Computed values

Ta2RuCoSi2 (R-3m), neutral H interstitial, 24-atom cell by DFT-HSE06 => DOS within ~0.4 eV of EF 0.472 states/eV per atom
Pt2BiSe3 (R-3m), Pb at the Bi position, 1 of 4 replaced by rVV10 => DOS within ~0.4 eV of EF 0.452 states/eV per atom
KZrF5(001) slab (Immm), slab thickness = 4.6 Å by DFT-PBEsol => electron affinity χ 3.25 eV
Ca2AlO4 (I4/mmm), neutral missing Al atom, periodic cell with 35 atoms by DFT-r2SCAN => DOS within ~0.4 eV of EF 0.657 states/eV per atom
AuSnBi(110) slab (F-43m), slab thickness = 4.8 Å by DFT-r2SCAN => DOS within ~0.2 eV of EF 0.434 states/eV per atom
CrRh3(311) slab (Pm-3m), slab thickness = 6.8 Å by DFT-PBEsol => magnetic moment 0.41 μB per atom
Nb3WS8 (Cm) by rVV10 => lattice parameter a 5.770 Å, b-axis length 3.332 Å, lattice constant c 24.46 Å
Co2Ir3Al5 (C2/m) by DFT-r2SCAN => average nearest-neighbor distance around Ir (CN = 8) 2.552 Å
Sr2Ir3AuGa4 (C222), Ge at the Ga position (site 1 of 3), 1 of 12 replaced by DFT-HSE06 (remark: doubtful: it includes the strain energy of another functional's geometry) => substitution energy 0.04 eV
Ba4In2O (P21/m) by r2SCAN+D3(BJ) => DOS within ~0.4 eV of EF 0.724 states/eV per atom
Pt2Ni3(110) slab (I4/mmm), slab thickness = 7.6 Å by DFT-PBEsol (remark: doubtful) => magnetic moment 0.49 μB per atom
La4AuAg2Ga(10-10) slab (R-3m), slab thickness = 7.6 Å by DFT-r2SCAN => mean distance to the closest neighbouring atom 3.106 Å, extent of the slab's atomic coordinates along the surface normal 6.166 Å, shortest nearest-neighbor distance 3.016 Å
TiTaMo2 (P4mm), neutral antisite Ti on the Mo sublattice (8-fold site), relative to the pure elements, supercell of 32 atoms by r2SCAN+D3(BJ) (remark: doubtful: it includes the strain energy of another functional's geometry) => formation energy 0.14 eV
stannite Cu2CdGeSe4 (I-42m) by DFT-r2SCAN => lattice parameter a 5.774 Å, lattice constant c 11.08 Å [experimental value: a = 5.749, c = 11.056 Å (stannite, 300 K)]
BaPd2Ga(10-10) slab (P63/mmc), slab thickness = 11.4 Å by mBEEF => DOS within ~0.2 eV of EF 0.661 states/eV per atom
La3AuAl3Si2 (P-62m) by DFT-HSE06 => DOS within ~0.4 eV of EF 0.349 states/eV per atom
Pb3S2Te (C2/c) by DFT-PBEsol => calculated energy gap 0.31 eV
NbMo3Se8 (P-6m2), neutral missing Mo atom (site 1 of 2), relative to the pure elements, supercell of 36 atoms by MACE-MPA-0 (machine-learned potential) (remark: doubtful: it includes the strain energy of another functional's geometry) => formation energy 3.82 eV
Nb3Au (Pm-3n), Pb substituting for Nb, 1 in 24 by DFT-r2SCAN => lattice parameter a 5.238 Å, mean distance between the dopant and its 14 nearest neighbours 3.097 Å, ΔV_atom/V_atom 1.200 %
Ga2Al3As5 (C2), neutral Al vacancy (site 2 of 2), 40-atom cell, from the pure elements by r2SCAN+D3(BJ)-ATM (remark: doubtful: it includes the strain energy of another functional's geometry) => formation energy 4.54 eV
MnNi3 (I4/mmm), neutral antisite Ni on the Mn sublattice, periodic cell with 32 atoms by DFT-PBEsol (remark: not the ground state) => DOS within ~0.4 eV of EF 1.543 states/eV per atom, near-EF spin polarization 3.29 %, net spin magnetic moment per cell 30.83 μ_B, maximum site-projected spin moment 2.856 μ_B
Sc5SnTe5 (C2/m), (100) surface, 6.1 Å film by vdW-DF-C09 => work function 3.73 eV
elpasolite Cs2NaBiF6 (Fm-3m), neutral H at an interstitial site, relative to the pure elements, supercell of 30 atoms by DFT (LDA) (remark: doubtful: it includes the strain energy of another functional's geometry) => formation energy 1.58 eV
CdZn5S6 (R3), neutral interstitial S, relative to the pure elements, supercell of 24 atoms by DFT-r2SCAN => formation energy 1.72 eV